Computed values

compound  space group  functional  volume per atom [Å^3/atom]
CsBi2  Fd-3m  PBEsol  37.3